At the HSE06 on r2SCAN geometries level, an O vacancy (charge +1; the missing O was bonded to 1 In, 1 Ga and 1 Zn; nearest metals Ga at 1.9 Å, Zn at 2.3 Å, In at 2.5 Å, Zn at 3.2 Å and In at 3.4 Å) in amorphous-phase InGaZnO4 (remark: not checked against measurements; a learned potential made the glass; it may ionize in a larger cell; this form is never the stable one in HSE06) shows a standard deviation of the whole ESR pattern from In, Ga and H hyperfine splittings of 88.6 mT, a standard deviation of the whole ESR pattern from In, Ga and H hyperfine splittings (without the nucleus that adds most) of 44.2 mT and a participation ratio of the spin (as a share of a cell of about 170 atoms) of 0.037.
At the HSE06-D3(BJ)//r2SCAN+rVV10 with a ωB97M-V cluster correction level, the etch step (*O)3Si(OH) + HF(g) + HF(g) → (*O)2SiF(OH) + *OH + HF(g) (HF breaking the Si-O back bond, with a second HF as the proton's relay) on amorphous SiO2 terminated with free OH groups at 1.4 per nm² (initial d(Si-O) = 1.62, 1.63, 1.65, 1.66 Å at the reacting Si, 1.66 Å bond broken, cell area 1.45 nm²) (remark: r2SCAN+rVV10 missed its lab check on barriers; a higher saddle may lie on the way; one patch of a glass that a learned potential made; one site of one small amorphous model; the surface is metastable, as it has a lower form) shows a transition-state energy (relative to the separated reactants) of -0.18 eV and a reverse barrier (from the adsorbed products) of 2.28 eV.